Crystal; Case; Theory; Remark; Result
gaseous GeF2Cl; name: chlorodifluorogermyl radical; binary-encounter-Bethe (BEB) theory on G0W0 levels//ωB97X-D3(BJ); this method missed its lab check; maximum total EI cross section 8.22 Å²
gaseous Si(OH)(OEt)3; name: triethoxy(hydroxy)silane; binary-encounter-Bethe (BEB) theory on Hartree-Fock orbitals with an ωB97M-V threshold; this method missed its lab check; maximum total EI cross section 23.8 Å²
gaseous Si(iPr)3; name: triisopropylsilicon; binary-encounter-Bethe (BEB) theory on G0W0 levels//ωB97X-D3(BJ); this method missed its lab check; maximum total EI cross section 31.3 Å²
gaseous IrI(CO); name: carbonyliodoiridium; binary-encounter-Bethe (BEB) theory on G0W0 levels//ωB97X-D3(BJ); "not checked against measurements; a ground state's spin is unsure"; "maximum total EI cross section 14.9 Å²; electron energy E_max at peak ionization cross section 66 eV"
gaseous TeO; name: tellurium monoxide; binary-encounter-Bethe (BEB) theory on Hartree-Fock orbitals with an ωB97M-V threshold; this method missed its lab check; maximum total EI cross section 6.09 Å²
gaseous BH3(thf); name: trihydrido(tetrahydrofuran)boron; binary-encounter-Bethe (BEB) theory on Hartree-Fock orbitals with an ωB97M-V threshold; this method missed its lab check; maximum total EI cross section 14.0 Å²
gaseous SnH2I; name: dihydridoiodotin; binary-encounter-Bethe (BEB) theory on Hartree-Fock orbitals with an ωB97M-V threshold; this method missed its lab check; maximum total EI cross section 10.5 Å²
gaseous SiMeI2; name: diiodo(methyl)silicon; binary-encounter-Bethe (BEB) theory on G0W0 levels//ωB97X-D3(BJ); this method missed its lab check; maximum total EI cross section 18.0 Å²